Formula	Symmetry	Functional	Remark	Result
hexagonal FeCm4OS6	P6_3mc, no. 186	r2SCAN	-	net moment 3 μB per formula unit; magnetisation 0.14 T
hexagonal PtS2	P6_3mc, no. 186	r²SCAN+rVV10	-	nearest neighbours (Pt–S) 2.39 Å
rhombohedral Mg2PdSi	R3m, no. 160	r2SCAN	-	electrons per atom (filled shells, Pd 4d) 9.5; band centre from the Fermi level (filled shells, Pd 4d) -4.00 eV; electrons per atom (filled shells, Si 3p) 3.8; band centre from the Fermi level (filled shells, Si 3p) -3.30 eV
hexagonal CrSn2Ti6	P-62m, no. 189	r2SCAN	-	states at the Fermi level per eV per atom of its element (Ti 3d) 0.52; states at the Fermi level per eV per atom of its element (Cr 3d) 0.17; states at the Fermi level per eV per atom of its element (Sn 5s) 0.006; states at the Fermi level per eV per atom of its element (Sn 5p) 0.10
trigonal Al2Ba3CeO8	P-3m1, no. 164	r2SCAN	-	electron density of states mass 42 m_e; effective density of conduction states at 300 K 6.9e+21 per cm³; distance to the next conduction band 0.24 eV; hole mass 6.8 m_e; hole density of states mass 10 m_e; effective density of valence states at 300 K 8.2e+20 per cm³
triclinic C5H8ClN5O6	P-1, no. 2	r²SCAN+rVV10	-	mean Bader basin volume (C) 6.2 Å³; mean Bader basin volume (H) 2.8 Å³; mean Bader basin volume (O) 15.9 Å³; mean Bader basin volume (N) 14.1 Å³; mean Bader basin volume (Cl) 5.3 Å³
tetragonal ordered Cu3Ta0.5Nb0.5Te4	P-4m2, no. 115	HSE06	-	computed band gap 1.56 eV
monoclinic Na3Pu2S6Zr	C2/m, no. 12	r2SCAN	-	site moments (Pu) 4.88 μB; site moments (Zr) 0.26 μB
rhombohedral Br2Hg2Sn	R-3m, no. 166	r²SCAN+rVV10	-	hole mass (in the ab plane) 0.92 m_e; hole mass (along c) 0.20 m_e
monoclinic K3SbSm2Te6	C2/m, no. 12	r²SCAN+rVV10	-	electron effective mass 1.40 m_e
tetragonal ordered PtSe0.5S0.5	P-4m2, no. 115	r2SCAN	-	gap slope with pressure 19.1 meV/GPa; computed gap slope with log volume -2.31 eV; computed least direct gap slope with log volume -2.31 eV; hydrostatic bulk modulus 121 GPa
MnFeTi2O6	P1	r²SCAN+U	-	elastic constant (C45) 0.0 GPa; elastic constant (C46) 5.7 GPa; elastic constant (C56) -6.8 GPa
SrMn3(CO3)4	R32	HSE06	-	computed band gap 5.23 eV
monoclinic BeCe2S4	P2_1/m, no. 11	r2SCAN	-	electron effective mass 0.68 m_e
tetragonal AgCuMg2	P4/mmm, no. 123	r2SCAN	-	mean Bader charge (Mg) 1.55 e; mean Bader charge (Cu) -1.42 e; mean Bader charge (Ag) -1.69 e
hexagonal Al3Ge2Hf3Ru	P-62m, no. 189	r2SCAN	-	formation energy -0.65 eV/atom
tetragonal Au3FeSc4	P4/mmm, no. 123	r2SCAN	-	mean Bader charge (Sc) 1.57 e; mean Bader charge (Fe) -1.37 e; mean Bader charge (Au) -1.64 e
orthorhombic MgPt2	Pnma, no. 62	r2SCAN	-	colour CIELAB (L*) 84; colour CIELAB (a*) 0.00; colour CIELAB (b*) 5; colour CIELAB (C*) 5
rhombohedral CrFeO8P2	R3, no. 146	r²SCAN+U	-	elastic constant (C11) 266 GPa; elastic constant (C12) 143 GPa; elastic constant (C13) 106 GPa; elastic constant (C33) 222 GPa; elastic constant (C44) 72.1 GPa; elastic constant (C14) 3.0 GPa
Ba3Au2Al4	C2/m	r2SCAN	-	nearest neighbours (Au–Al) 2.56 Å; nearest neighbours (Ba–Au) 3.49 Å; nearest neighbours (Ba–Al) 3.53 Å
tetragonal CoPd8	I4/mmm, no. 139	r2SCAN	metallic, and in good metals electrons carry most of the heat	electronic thermal conductivity by Wiedemann Franz at 300 K (PBEsol) 130 W/(m K); bulk over shear modulus 2.81; longitudinal sound speed 4.84 km/s; transverse sound speed 2.38 km/s; mean sound speed 2.67 km/s; Debye temperature 325 K; minimum lattice thermal conductivity 0.89 W/(m K)
monoclinic CaF5W	P2_1/c, no. 14	r²SCAN+U	-	magnetic moment 0.43 μB/atom
hexagonal Ca5La	P-6m2, no. 187	r2SCAN	-	states at the Fermi level 0.46 per eV per atom
tetragonal La2O2Te	I4/mmm, no. 139	HSE06	-	computed least direct gap 3.06 eV; computed band gap with spin-orbit coupling 2.58 eV; computed least direct gap with spin-orbit coupling 2.76 eV